DFT results

When CH2C(OH)CHCO adsorbed on the Rh(111) surface is calculated with rev-vdW-DF2, the shortest bond from adsorbate C to surface Rh is 2.03 Å, the shortest bond from adsorbate O to surface Rh is 2.10 Å, the longest C-C bond length within the adsorbate is 1.46 Å and the longest C-O bond length within the adsorbate is 1.40 Å.